Simulation summary

Compound & Case & Functional & Remark & Mean nearest-neighbor distance of Cd [Å] & Displacement of Cd from the lattice site [Å] & Mean nearest-neighbor distance of the replaced atom in the undoped host [Å] \\
\hline
cadmium-doped AlSb (F-43m) with a dopant concentration of 5.4×10²⁰ atoms/cm³ (3.12% of the aluminum replaced) & periodically repeated neutral dopants, r2SCAN+rVV10 lattice constants of the pristine host, site symmetry -43m & DFT (r2SCAN) & not checked against measurements & 2.761 & 0.00 & 2.667 \\